| formula | symmetry | system | method | remark | result |
|---|---|---|---|---|---|
| (110) tetragonal ZnNiTi4 surface | No. 123 | slab thickness = 4.2 Å | r2SCAN+rVV10 | doubtful: it includes the strain energy of another functional's geometry | surface energy γ 2.20 J/m^2 |
| hexagonal SnGa2Au2 | No. 194 | - | PET-MAD-S 1.6 (machine-learned potential) | without LO-TO splitting | top zone-centre optical mode 168 cm^-1 |
| SbGaO2S | P4mm | - | PBEsol | - | bulk modulus B0 107 GPa |
| rhombohedral Sc8As3SeS4 | No. 166 | substitutional I impurity at the S site (IS) (site 1 of 2), site fraction 1/8 | PBEsol | - | DOS near EF (about ±0.4 eV) 0.457 states/eV per atom |
| tetragonal GaCoZr4 | No. 124 | - | HSE06 | - | theoretical band gap 0.00 eV |
| Zr5FeSb3 | P63/mcm | Pb substituting for Sb, 1 in 12 | PBEsol | - | DOS near EF (about ±0.4 eV) 0.737 states/eV per atom; electron spin polarization in an energy window around EF -3.51 % |
| tetragonal Zn2RhY3 | No. 123 | - | TPSS | - | DOS near EF (about ±0.4 eV) 0.725 states/eV per atom |
| (001) monoclinic TaLaO4 surface | - | slab thickness = 3.8 Å | r2SCAN+rVV10 | doubtful: it includes the strain energy of another functional's geometry | surface energy γ 1.02 J/m^2 |